DFT results

## Fe6Co2MnNi (space group P4mm)
DFT-PBEsol results
magnetization M: 1.99 μB per atom

## BaSrNb2O6 (space group Fm-3m)
TASK results
N(E) within ~0.2 eV of E_F: 0.240 states/eV per atom

## LaCoGe (space group I41md)
DFT-PBEsol results
bulk modulus: 101 GPa

## rhombohedral Ag2RuBr6 (space group #148)
DFT-HSE06 results
maximum atom-resolved spin moment: 1.567 μB

## trigonal Cs2LiMnI6 (space group #164)
optB86b-vdW results
N(E) within ~0.2 eV of E_F: 0.299 states/eV per atom
spin polarisation in the vicinity of the Fermi level: 99.92 %
maximum atom-resolved spin moment: 3.858 μB

## rhombohedral Pt2Cu2Al (space group #166)
mBEEF results
remark: doubtful: it includes the strain energy of another functional's geometry
formation enthalpy: -0.16 eV atom⁻¹

## tetragonal CHN (space group I4mm)
HSE06+D3 results
mean atomic volume: 13.9 Å³/atom

## monoclinic Zn3Pb5Se4Te4 (space group #8)
PET-OMat-S (machine-learned potential) results
formation enthalpy: -0.39 eV atom⁻¹

## monoclinic Ca2RhZnO6 (space group #12), at 5 GPa
DFT-r2SCAN results
magnetization M: 0.30 μB per atom

## YbNi2As2 (space group I4/mmm), +1% biaxial strain in the (100) plane
SevenNet-0 (machine-learned potential) results
mean atomic volume: 16.5 Å³/atom

## hexagonal Ti3GeN2 (space group #194)
MACE-MPA-0 (machine-learned potential) results
mean atomic volume: 11.8 Å³/atom

## orthorhombic ordered TiW0.5Mo0.5S4 (space group #25)
SCAN results
remark: doubtful
imaginary refractive index (589 nm): 0.719